EtCpH adsorbed on Rh(100), EtCpH: 1-ethylcyclopentadiene / detailed balance with unit sticking on optB88-vdW//rev-vdW-DF2 (remark: the same calculation in rev-vdW-DF2 missed its lab check on binding energies) / log10 of the desorption rate constant in s⁻¹ at 200 °C: -9.1 / log10 of the desorption rate constant in s⁻¹ at 300 °C: -4.2 / log10 of the desorption rate constant in s⁻¹ at 400 °C: -0.9
Al(Me-amd)I2 adsorbed on Al/Ni-terminated NiAl(110), Me-amd: N,N'-dimethylacetamidinate / detailed balance with unit sticking on r²SCAN+rVV10//rev-vdW-DF2 (remark: the same calculation in rev-vdW-DF2 missed its lab check on binding energies; some starts fell apart, so it may be short-lived) / log10 of the desorption rate constant in s⁻¹ at 200 °C: 0.9
O₂ adsorbed on Al/Cu-terminated η2-CuAl (001) (b < c < a axis convention) / detailed balance with unit sticking on r²SCAN+rVV10//rev-vdW-DF2 (remark: the same calculation in rev-vdW-DF2 missed its lab check on binding energies; some starts fell apart, so it may be short-lived) / log10 of the desorption rate constant in s⁻¹ at 200 °C: -18.3 / log10 of the desorption rate constant in s⁻¹ at 300 °C: -12.3 / log10 of the desorption rate constant in s⁻¹ at 400 °C: -8.1